Computed values

Crystal & Space group & Case & Functional & Remark & Surface energy [J/m2] & measured \\
\hline
Ce2Ta4C5 & C2/m & (31-3) surface & r²SCAN & - & 1.56 & - \\
(010)-oriented BiHf7O16 surface & P1 & - & r²SCAN & may be polar & 1.20 & - \\
(112)-oriented Cs2PdGeO4 surface & P42/m & - & r²SCAN & - & 0.36 & - \\
(10-1)-oriented Ag2Au7Al3O6 surface & C2/m & - & r²SCAN & - & 0.96 & - \\
(001)-oriented TiSi surface & Cmcm & - & r²SCAN & - & 1.97 & - \\
(10-12)-oriented CaO surface & P63/mmc & - & r²SCAN & - & 1.38 & CaO (Fm-3m): mean surface energy 1.31 J/m² (296 K, total surface energy, heat of solution) \\
(102)-oriented Cs2GeCl4 surface & Pnma & - & r2SCAN+rVV10 & - & 0.21 & - \\
(100)-oriented Ac2MgHfS6 surface & P21/c & - & r2SCAN+rVV10 & - & 0.91 & - \\
NdIr2Si2 & P4/nmm & (103) surface & r²SCAN & - & 1.73 & - \\
Re2Al & I4/mmm & (103) surface & r²SCAN & - & 2.93 & - \\
Ge5S6 & F-43m & (210) surface & r²SCAN & perhaps lowered by a distortion & 0.48 & - \\
La4Ru & I41/amd & (103) surface & r²SCAN & - & 0.76 & - \\